Task: estimate the r2SCAN result for NiPt2Cu5 (space group Pbam).
Answer: sizes of spin moments (with spin-orbit coupling, Ni) 0.67 μB and net spin moment (with spin-orbit coupling) 0.84 μB per formula unit

Q: What does r²SCAN+rVV10 give for monoclinic U₂ScK₃S₆ (space group No. 12)?
A: The sizes of spin moments (with spin-orbit coupling, Sc) is 0.16 μB, the sizes of spin moments (with spin-orbit coupling, U) is 2.35 μB and the net spin moment (with spin-orbit coupling) is 5.77 μB per formula unit.

Task: estimate the r2SCAN result for monoclinic Pt₇Ni₅ (space group No. 6).
Answer: sizes of spin moments (with spin-orbit coupling, Ni) 1.00 μB and net spin moment (with spin-orbit coupling) 6.43 μB per formula unit

Task: estimate the r2SCAN result for FePt3 (space group C2/m).
Answer: sizes of spin moments (with spin-orbit coupling, Fe) 3.40 μB

Task: estimate the r²SCAN+rVV10 result for rhombohedral ReAg₂Cl₆ (space group No. 148).
Answer: sizes of spin moments (with spin-orbit coupling, Re) 1.73 μB

Q: What does r²SCAN+rVV10 give for monoclinic NpLiICl₄ (space group No. 12)?
A: The sizes of spin moments (with spin-orbit coupling, Np) is 2.71 μB.

Q: What does r²SCAN+U give for trigonal UInRbCl₆ (space group No. 163)?
A: The sizes of spin moments (with spin-orbit coupling, U) is 1.78 μB and the net spin moment (with spin-orbit coupling) is 1.90 μB per formula unit.

Task: estimate the r2SCAN result for Mg2CoSn2 (space group C2/c).
Answer: sizes of spin moments (with spin-orbit coupling, Co) 1.00 μB